compound & symmetry & case & functional & result \\
\hline
NaTbS2 & R-3m, rhombohedral & electrons & r²SCAN with spin–orbit coupling & thermopower at 600 K for a doping level of 1e+18 cm⁻³ -625 μV K⁻¹; thermopower at 600 K for a doping level of 1e+19 cm⁻³ -427 μV K⁻¹; thermopower at 600 K for a doping level of 1e+20 cm⁻³ -235 μV K⁻¹; thermopower at 600 K for a doping level of 1e+21 cm⁻³ -83 μV K⁻¹ \\
Sc4Ir7Si6 & Im-3m, cubic & - & PBEsol with spin–orbit coupling & Tc (μ* = 0.10) 0.19 K; Tc (μ* = 0.16) 0.00 K \\
Ba2Ag2SeS2 & C2/m & - & r²SCAN and r²SCAN+rVV10 & total (electronic + ionic) dielectric constant 11.8 \\
CsZn2(BO3)Cl2 & R32, rhombohedral & holes & HSE06 with spin–orbit coupling & thermopower at 600 K for a doping level of 1e+18 cm⁻³ 729 μV K⁻¹; thermopower at 600 K for a doping level of 1e+19 cm⁻³ 530 μV K⁻¹; thermopower at 600 K for a doping level of 1e+20 cm⁻³ 332 μV K⁻¹; thermopower at 600 K for a doping level of 1e+21 cm⁻³ 136 μV K⁻¹ \\